DFT results

InGaPBi (P3m1, trigonal) | rMS-RPBEl | calculated bandgap energy: 0.00 eV
InAl5P4As2 (P3m1, trigonal) | evGW0@r2SCAN | calculated bandgap energy: 1.26 eV
Cs2GeCl4Br2 (I4/mmm, tetragonal) | RS-DDH | calculated bandgap energy: 4.47 eV
silicon(IV) selenide (I-42d, tetragonal), +1.2% biaxial strain in the (001) plane | HSE03 | calculated bandgap energy: 3.23 eV [experimental value: unstrained SiSe2 (phase not stated): band gap = 2.4 eV]